Formula	Space group	Theory	Result
MoPI	P6̄m2, no. 187	PBE+D3(BJ)	electronic DOS in a window of about ±0.2 eV centered on the Fermi energy 0.711 states/eV per atom
Na2Ca2SbAs	Pmm2	DFT-PBE	density ρ 3.099 g/cm^3; mean NN distance 2.944 Å; unit-cell parameter a 4.235 Å; lattice parameter b 5.007 Å; c-axis length 8.159 Å; mean distance between the sodium site and the 3 closest atoms 2.809 Å